A (011)-oriented surface of Zn7Sn(SH)8Cl8 (space group P1, no. 1) was studied in r2SCAN (remark: perhaps lowered by a distortion), where its surface energy σ equals 0.21 J/m2.
A (111)-oriented surface of BaSrGaTaO6 (space group F-43m, no. 216) was studied in r2SCAN, where its surface energy σ equals 1.47 J/m2.